Calculated properties

ZrTi2NbN4 (space group P4mm), Hf substituting for Ti (HfTi) (site 1 of 2), 1 of 8 replaced by HSE12s → density of states within about 0.4 eV of the Fermi energy 0.338 states/eV per atom
Ti4Nb3VN8 (space group Cm), Zr substituting for Ti (site 3 of 4), 1 in 12 by MS0 → density of states within about 0.4 eV of the Fermi energy 0.404 states/eV per atom